At the GGA-PBEsol level, BaZrN2 (I-42d, #122) shows a directionally averaged hole effective mass (harmonic mean) of 0.886 m_e, a polycrystalline shear modulus in the Voigt-Reuss-Hill approximation of 27.83 GPa, a VRH Young's modulus of 75.31 GPa, an elastic stiffness coefficient c11 of 182.6 GPa and an elastic stiffness coefficient c12 of 67.78 GPa.

At the rigid-ion Morse (force field) level, TiSn2O6 (P312, #149) (remark: doubtful: a label or description may not fit the structure that was computed) shows an E_rel (reference: P-31m ordering, 67% unlike pairs) of -65.14 meV/atom.

At the PET-MAD-S 1.6 (machine-learned potential) level, CsCl-type IrAl (+3% uniaxial deformation along [110], cell otherwise fixed) shows a strain energy per atom of 13.23 meV/atom and a uniaxial normal stress (compression negative) of 10.12 GPa.

At the RPA@r2SCAN level, RuSi (P63/mmc) shows an energy per atom referenced to the P4/nmm structure of 97.34 meV/atom.

At the LAK level, Ta2Cr3Fe (R-3m, #166) shows a total magnetic moment per atom of 0.61 Bohr magnetons per atom.

At the PET-MAD-S 1.6 (machine-learned potential) level, SrCd2N2 (P-3m1, #164) shows an elastic stiffness coefficient c44 of 58.78 GPa, a polycrystalline Poisson's ratio ν (Hill average) of 0.277, a longitudinal wave velocity of the polycrystalline aggregate of 4.851 km s⁻¹, a v_t (polycrystal) of 2.695 km s⁻¹ and an elastic-constant Debye temperature T_D of 350.6 K.

According to MACE-MPA-0 (machine-learned potential), Sr2CaHf3O9 (Pm, #6) has a bulk elastic modulus of 158 GPa.

At the r2SCAN+rVV10 level, YNi4B (P6/mmm, #191) (P = 10 GPa) shows a near-Fermi-level density of states (DOS, window half-width ≈ 0.4 eV) of 0.519 states/eV per atom.

According to r2SCAN meta-GGA, InAlP2 (P3m1) has a formation energy per atom of -0.52 eV per atom.

According to SOGGA, HfMnIr2Co2Al2 (P-4m2) has a total magnetic moment per atom of 0.62 Bohr magnetons per atom.

According to GGA-PBEsol, Hg2Zn2S3Te (P4mm, #99) has a near-Fermi-level density of states (DOS, window half-width ≈ 0.2 eV) of 0.162 states/eV per atom.

At the GGA-PBEsol level, Ti3AlN (Pm-3m, #221) (+1.5% biaxial strain parallel to (111)) shows an atomic volume of 13.8 Å³/atom.